Simulation summary

[rev-vdW-DF2] unpassivated (10-10) face of wurtzite ZnO, ordered monolayer of the thiol C6HF5S (R-SH → RS* + H*, R = pentafluorophenyl, H* on a surface anion) (remark: this kind of calculation missed its lab check): packing density with the lowest energy per molecule (out of 2.39, 2.98 and 3.98) = 2.98 molecules/nm²
[optB88-vdW on rev-vdW-DF2 geometries] bare monoclinic ZrO2(-111), ordered monolayer of the alcohol C4H10O (R-OH → RO* + H*, R = butyl, H* on a surface anion) (remark: this kind of calculation missed its lab check; at one density or more, protons moved, so the layer isn't quite the equation's product): packing density with the lowest energy per molecule (out of 2.25 and 4.51) = 2.25 molecules/nm²
[rev-vdW-DF2] bare Ag(111), ordered monolayer of the alkyne C8H6 (R-C≡CH → RCC* + ½ H2, R = phenyl) (remark: this kind of calculation missed its lab check): packing density with the lowest energy per molecule (out of 3.47, 3.97 and 4.63) = 4.63 molecules/nm²
[optB88-vdW on rev-vdW-DF2 geometries] bare TiC(100), ordered monolayer of the phosphonic acid C4H11O3P (R-PO(OH)2 → RPO3H* + ½ H2, R = butyl) (remark: this kind of calculation missed its lab check): packing density with the lowest energy per molecule (out of 3.06, 3.57 and 4.29) = 3.57 molecules/nm²
[BEEF-vdW on rev-vdW-DF2 geometries] clean RuO2(110), ordered monolayer of the phosphonic acid C12H27O3P (R-PO(OH)2 → RPO3H* + H*, R = dodecyl, H* on a surface anion) (remark: this kind of calculation missed its lab check; r2SCAN+rVV10's magnetism here may be an artefact; at one density or more, not every molecule is bonded to the surface; at one density or more, protons moved, so the layer isn't quite the equation's product; at one density or more, without spin, though the layer may be magnetic; at one density or more, a proton has passed between the heads, so the equation gives their average form): packing density with the lowest energy per molecule (out of 2.55, 3.4 and 5.1) = 2.55 molecules/nm²
[r²SCAN+rVV10 on rev-vdW-DF2 geometries] Si(111), with one OH on each top Si atom, ordered monolayer of the aminosilane C14H16F17NSi (O-H* + R-SiMe2(NMe2) → O-SiMe2R* + HNMe2, R = 1H,1H,2H,2H-perfluorodecyl) (remark: this kind of calculation missed its lab check): packing density with the lowest energy per molecule (out of 2.23, 2.61 and 3.13) = 2.23 molecules/nm²
[r²SCAN+rVV10 on rev-vdW-DF2 geometries] clean AlN(10-10), ordered monolayer of the amine C6H7N (R-NH2 → RNH2*, R = phenyl) (remark: this kind of calculation missed its lab check; at one density or more, protons moved, so the layer isn't quite the equation's product): packing density with the lowest energy per molecule (out of 2.59, 3.24 and 4.32) = 3.24 molecules/nm²
[rev-vdW-DF2] bare (110)-oriented tungsten surface, ordered monolayer of the carboxylic acid C7HF5O2 (R-COOH → RCOO* + ½ H2, R = pentafluorophenyl) (remark: this kind of calculation missed its lab check; at one density or more, a carboxylate has bent over, and binds through its carbon too): packing density with the lowest energy per molecule (out of 2.83, 3.54 and 4.04) = 4.04 molecules/nm²
[rev-vdW-DF2] bare (110)-oriented copper surface, ordered monolayer of the carboxylic acid C11H5F17O2 (R-COOH → RCOO* + ½ H2, R = 1H,1H,2H,2H-perfluorodecyl) (remark: this kind of calculation missed its lab check): packing density with the lowest energy per molecule (out of 2.79, 3.19 and 3.72) = 2.79 molecules/nm²
[r²SCAN+rVV10 on rev-vdW-DF2 geometries] bare (111)-oriented nickel surface, ordered monolayer of the thiol C8H18S (R-SH → RS* + ½ H2, R = octyl) (remark: this kind of calculation missed its lab check): packing density with the lowest energy per molecule (out of 3.85, 4.81 and 5.5) = 3.85 molecules/nm²
[optB88-vdW on rev-vdW-DF2 geometries] bare Ta(110), ordered monolayer of the phosphonic acid C8H19O3P (R-PO(OH)2 → RPO3* + H2, R = octyl) (remark: this kind of calculation missed its lab check): packing density with the lowest energy per molecule (out of 3.72, 4.35 and 5.21) = 3.72 molecules/nm²
[BEEF-vdW on rev-vdW-DF2 geometries] bare (0001)-oriented cobalt surface, ordered monolayer of the phosphonic acid C7H9O3P (R-PO(OH)2 → RPO3H* + ½ H2, R = benzyl) (remark: this kind of calculation missed its lab check): packing density with the lowest energy per molecule (out of 3.17, 3.81 and 4.76) = 3.81 molecules/nm²
[BEEF-vdW on rev-vdW-DF2 geometries] clean TiN(100), ordered monolayer of the amine C4H11N (R-NH2 → RNH2*, R = butyl) (remark: this kind of calculation missed its lab check): packing density with the lowest energy per molecule (out of 3.2, 3.74 and 4.48) = 3.20 molecules/nm²
[r²SCAN+rVV10 on rev-vdW-DF2 geometries] bare Ti(0001), ordered monolayer of the amine C12H27N (R-NH2 → RNH2*, R = dodecyl) (remark: this kind of calculation missed its lab check; r2SCAN+rVV10's magnetism here may be an artefact; at one density or more, without spin, though the layer may be magnetic): packing density with the lowest energy per molecule (out of 3.85, 4.49 and 5.39) = 3.85 molecules/nm²
[r²SCAN+rVV10 on rev-vdW-DF2 geometries] bare RuAl(110), ordered monolayer of the phosphonic acid C6H2F5O3P (R-PO(OH)2 → RPO3H* + ½ H2, R = pentafluorophenyl) (remark: this kind of calculation missed its lab check; r2SCAN+rVV10's magnetism here may be an artefact): packing density with the lowest energy per molecule (out of 2.66, 3.19 and 3.99) = 3.99 molecules/nm²
[BEEF-vdW on rev-vdW-DF2 geometries] pristine (1-102) face of the α polymorph of Al2O3, ordered monolayer of the amine C4H11N (R-NH2 → RNH2*, R = butyl) (remark: this kind of calculation missed its lab check): packing density with the lowest energy per molecule (out of 2.74 and 4.11) = 2.74 molecules/nm²
[rev-vdW-DF2] uncoated hexagonal La2O3 (0001), ordered monolayer of the thiol C12H26S (R-SH → RS* + H*, R = dodecyl, H* on a surface anion) (remark: this kind of calculation missed its lab check; at one density or more, includes a rearrangement of the surface): packing density with the lowest energy per molecule (out of 2.99, 3.74 and 4.99) = 3.74 molecules/nm²
[BEEF-vdW on rev-vdW-DF2 geometries] bare Pt(111), ordered monolayer of the phosphonic acid C10H6F17O3P (R-PO(OH)2 → RPO3H* + ½ H2, R = 1H,1H,2H,2H-perfluorodecyl) (remark: this kind of calculation missed its lab check): packing density with the lowest energy per molecule (out of 2.5, 3 and 3.75) = 3.00 molecules/nm²